With GGA-PBEsol, we obtain for (Zn, V)-codoped w-AlN with Zn on 4.17% and V on 2.08% of cation sites (stress-free, one quasi-random Al45Zn2VN48 cell) (remark: the same calculation in HSE06 missed its lab check) a calculated electronic band gap (counting any defect levels) of 1.42 eV.